compound  space group  method  remark  formation energy [eV/atom]
Sc₄PO₄Cl  C2/m  PBE  -  -2.83
Sr2HfZrO6  P4/m  PBEsol  -  -3.45
copper stannate  R3̄  MACE-MPA-0 (machine-learned potential)  -  -1.21
MnPtNi₆  P4/mmm  LDA  doubtful: it includes the strain energy of another functional's geometry  -0.02
HfTi4S5Se5  P3m1  LDA  doubtful: it includes the strain energy of another functional's geometry  -1.33
Ba₃ZrTi₂O₉  Amm2  PBEsol  -  -3.31
La₂AgCuGe₄  P4̄m2  PBEsol  -  -0.41
BaCdC₂O₆  R3̄m  MACE-MPA-0 (machine-learned potential)  -  -1.94